Calculated properties

compound; symmetry; case; method; remark; result
Ag1 Ni1 S3 Sb1; No. 19; vacant Ni site (VNi); DFT-HSE06; -; (+2/0) level relative to the valence band maximum 0.16 eV
Al1 Ge2 Sr3; No. 62; -; DFT-r2SCAN; -; magnetic moment 0.00 μB per atom
Ce2H4Se; R-3m; -; DFT-r2SCAN; -; calculated bandgap 0.53 eV
Fe4 Ga3 V1; No. 69; -; r²SCAN with spin–orbit coupling; -; Fe orbital magnetic moment (spin quantization axis along b) 0.058 μ_B
Pt1 Rh1 Zr4; No. 65; -; DFT-r2SCAN; -; "principal component of the electric field gradient at the platinum site -15.8 ×10²¹ V/m²; EFG asymmetry parameter η at the Pt site 0.05"
Pd2 Ti4 Zn1; No. 166; -; DFT-r2SCAN; -; Curie-Weiss temperature θ_CW 310 K
K1 O8; No. 1; -; r²SCAN with spin–orbit coupling; -; "magnetocrystalline anisotropy constant 0.010 MJ/m³; anisotropy energy E_ani 0.0011 meV per magnetic atom"
Au4Si; Im-3m; -; DFT-r2SCAN; -; "principal component of the electric field gradient at the gold site -20.2 ×10²¹ V/m²; EFG asymmetry parameter η at the Au site 0.00; absolute value of eQV_zz/h at the gold nucleus 268 MHz; highest ν_NQR(Au) 134 MHz"
Co1 Mn1 N2; No. 122; -; r²SCAN with spin–orbit coupling; -; "magnetocrystalline anisotropy constant 0.42 MJ/m³; anisotropy energy E_ani 0.053 meV per magnetic atom"
Ti3VMn2; P4/mmm; -; DFT-r2SCAN; -; g(E_F) 1.05 per eV per atom
Ir3 Sn2 Sr1; No. 191; -; DFT-r2SCAN; -; "principal component of the electric field gradient at the iridium site 8.10 ×10²¹ V/m²; EFG asymmetry parameter η at the Ir site 0.07"
Au2 Ca4 N1; No. 139; -; DFT-r2SCAN; -; "principal component of the electric field gradient at the gold site 7.68 ×10²¹ V/m²; EFG asymmetry parameter η at the Au site 0.00; absolute value of eQV_zz/h at the gold nucleus 102 MHz; highest ν_NQR(Au) 50.8 MHz"
Gd1 O6 Os1 Ra2; No. 225; -; r²SCAN with spin–orbit coupling; -; "magnetocrystalline anisotropy constant 1.23 MJ/m³; anisotropy energy E_ani 0.59 meV per magnetic atom"
tetragonal scheelite BiVO4; -; antisite Bi on the vanadium sublattice (Bi_V), optimal growth conditions for forming the defect; r²SCAN with HSE06 band edges; further charges may be stable; "formation energy in the 0 charge state with the Fermi level at the valence band maximum 1.96 eV; formation energy in the -1 charge state with the Fermi level at the valence band maximum 3.69 eV; formation energy in the -2 charge state with the Fermi level at the valence band maximum 5.24 eV"
Co1 O14 S2 Te2 Y2; No. 2; calculated at 300 K; r²SCAN+U; -; wavenumber below which vibrational modes carry 90% of the heat current 184 cm^-1
RaFeN3; Cmcm; -; DFT-r2SCAN; -; critical temperature for antiferromagnetic order 1030 K